Crystal, System, Method, Remark, Result
amorphous ZrO2 between TiN(001) electrodes with 5.2 more O per nm², Ti atom (bonded to 1 O at 1.97 Å and 5 N at 2.10 to 2.15 Å; 2.0 Å from the defect's centre; in the electrode's outer plane) at an O vacancy (2.0 Å into the amorphous ZrO2 from the electrode's outer plane) in a stack, LAK ΔSCF on r2SCAN geometries, atoms' shifts narrowly missed their lab check; one small model of the interface; includes a wider rearrangement of the stack; atoms move off their sites; the defect has rebonded away from its first site, "core-level Ti 2p3/2 binding energy (from the Fermi level, calibrated to one measured line) 455.77 eV; core-level Ti 2p binding-energy shift (relative to the mean line inside the electrode without the defect) 0.81 eV"
bare Au(111), "Ti atom (in Cl3Ti; bonded to 3 Cl, and to 3 Au of the surface) of the adsorbed product of the step TiCl4 → TiCl3* + Cl*, coverage 0.86 per nm²", RPBE ΔSCF on r2SCAN+rVV10 geometries, "its lab check passed, but had no case like this; the real surface's full reconstruction is left out; its calibration, in a metal, may not carry over; the product may have lower forms; less sure for a transition metal in a compound", "core-level Ti 2p3/2 binding energy (from the Fermi level, calibrated to one measured line) 455.50 eV"
clean (001) face of TiSi₂ in the C54 structure, "surface Ti atom (bonded to 7 Si, and to 5 C of the adsorbate; 0.5 Å above the adsorbate-free surface's top heavy atom) beside reacted HfCp(NMe2)3 (split into C6H18HfN3 (on Si and Ti) and C5H5 (on Ti)), adsorption density 0.64 nm⁻²", PBEsol ΔSCF on r2SCAN+rVV10 geometries, "its lab check passed, but had no case like this; the thin slab distorts; the surface is metastable, as it has a lower form; its calibration, in a metal, may not carry over; other products may be lower", "core-level Ti 2p3/2 binding energy (from the Fermi level, calibrated to one measured line) 454.16 eV"
pristine (101) facet of anatase TiO₂, "surface Ti atom (bonded to 5 O, and to Cl of the adsorbate; 0.7 Å below the adsorbate-free surface's top heavy atom) beside reacted SiH2Cl2 (split into ClH2Si (on O and Ti) and Cl (on Ti)), adsorption density 0.86 nm⁻²", HSE06 ΔSCF on r2SCAN+rVV10 geometries, "its lab check passed, but had no case like this; its calibration, in a metal, may not carry over; other products may be lower; less sure, as electrons probably drifted into a level that the hole pulls down; less sure for a transition metal in a compound", "core-level Ti 2p3/2 binding energy (from the vacuum level of the adsorbate-free surface, calibrated to one measured line) 463.82 eV"
"bare, unpassivated (100) TiN", "surface Ti atom (bonded to 5 N, and to Cl of the adsorbate; 0.1 Å below the adsorbate-free surface's top heavy atom; one of 3 alike) beside reacted SiMeCl3 (split into CH3Cl2Si (on Ti) and Cl (on Ti)), adsorption density 0.86 nm⁻²", RPBE ΔSCF on r2SCAN+rVV10 geometries, "its lab check passed, but had no case like this; its calibration, in a metal, may not carry over; other products may be lower", "core-level Ti 2p3/2 binding energy (from the Fermi level, calibrated to one measured line) 454.95 eV"
bare W(110) surface, "Ti atom (in Br2Ti; bonded to 2 Br, and to 4 W of the surface) of reacted TiBr4 (split into Br2Ti (on W) and 2 × Br (on W)), adsorption density 0.88 nm⁻²", RPBE ΔSCF on r2SCAN+rVV10 geometries, "its lab check passed, but had no case like this; its calibration, in a metal, may not carry over; other products may be lower; less sure for a transition metal in a compound", "core-level Ti 2p3/2 binding energy (from the Fermi level, calibrated to one measured line) 454.15 eV"
HfO₂ (amorphous) contacted on both sides by TiN(001), Ti atom (bonded to 1 H at 1.77 Å and 6 N at 2.11 to 2.17 Å; bonded to the added H; 2.1 Å into the electrode from the electrode's outer plane) at interstitial H (3.2 Å into the electrode from the electrode's outer plane) in a stack, LAK ΔSCF on r2SCAN geometries, "atoms' shifts narrowly missed their lab check; one small model of the interface; the stack has a lower, rebuilt form", "core-level Ti 2p3/2 binding energy (from the Fermi level, calibrated to one measured line) 454.87 eV; core-level Ti 2p binding-energy shift (relative to the mean line inside the electrode without the defect) -0.18 eV"
"bare cubic TaN(100), distorted", "Ti atom (bonded to 4 O, and to N of the surface) of intact adsorbed Ti(OiPr)4, coverage 0.65 per nm²", r2SCAN ΔSCF on r2SCAN+rVV10 geometries, "its lab check passed, but had no case like this; the thin slab distorts; the surface is metastable, as it has a lower form; the slab is probably too thin, so it may be 0.4 eV off; its calibration, in a metal, may not carry over; less sure for a transition metal in a compound", "core-level Ti 2p3/2 binding energy (from the Fermi level, calibrated to one measured line) 454.84 eV"
HfO₂ (amorphous) contacted on both sides by Ti₃AlC(001), "Ti atom (bonded to 1 H at 1.97 Å, 1 C at 2.16 Å, 1 O at 2.29 Å and 3 Al at 2.64 to 3.20 Å; bonded to the added H; in the electrode's outer plane) at interstitial H (0.9 Å outside the electrode's outer plane) in a stack", r2SCAN ΔSCF, atoms' shifts narrowly missed their lab check; one small model of the interface; the stack's own moments are left out, "core-level Ti 2p3/2 binding energy (from the Fermi level, calibrated to one measured line) 454.40 eV; core-level Ti 2p binding-energy shift (relative to the mean line inside the electrode without the defect) 0.18 eV"
bare Ti(0001) surface, "surface Ti atom (bonded to 11 Ti, and to Mo and Cl of the adsorbate; 0.3 Å below the adsorbate-free surface's top heavy atom) beside the adsorbed product of the step MoCl5 → MoCl4* + Cl*, adsorption density 0.84 nm⁻²", PBEsol ΔSCF on r2SCAN+rVV10 geometries, "its lab check passed, but had no case like this; the product may have lower forms", "core-level Ti 2p3/2 binding energy (from the Fermi level, calibrated to one measured line) 453.42 eV; core-level Ti 2p3/2 binding-energy shift (relative to the substrate's own line) -0.32 eV"
bare Mo(110) surface, "Ti atom (bonded to 4 O, and to 2 Mo of the surface) of intact adsorbed Ti(OMe)4, adsorption density 0.89 nm⁻²", r2SCAN ΔSCF on r2SCAN+rVV10 geometries, "its lab check passed, but had no case like this; its calibration, in a metal, may not carry over; less sure for a transition metal in a compound", "core-level Ti 2p3/2 binding energy (from the Fermi level, calibrated to one measured line) 454.58 eV"
"bare CoSi2(111), ending in a Si-Co-Si trilayer", "Ti atom (in Br3Ti; bonded to 3 Br, and to 4 Si and 3 Co of the surface) of reacted TiBr4 (split into Br3Ti (on Co and Si) and Br (on Co and Si)), coverage 0.91 per nm²", RPBE ΔSCF on r2SCAN+rVV10 geometries, "its lab check passed, but had no case like this; its calibration, in a metal, may not carry over; other products may be lower; less sure for a transition metal in a compound", "core-level Ti 2p3/2 binding energy (from the Fermi level, calibrated to one measured line) 454.65 eV"